DFT (r2SCAN) predicts that an O vacancy with added 2 H near the interface of monoclinic HfO2(001) on amorphous SiO2 (2.0 Å into the amorphous SiO2 from interface 1) (remark: one site in one model; the same calculation in HSE06 missed its lab check) has a transition level above valence band of monoclinic HfO2 (+2/0) of 3.23 eV.